DFT results

SnHf3Zn4O12 (P-1) was studied in HSE06 (remark: doubtful: it includes the strain energy of another functional's geometry), where its ZnHfO3–ZnSnO3 mixing energy (Pnma endmembers as reference) equals -0.296 meV atom⁻¹.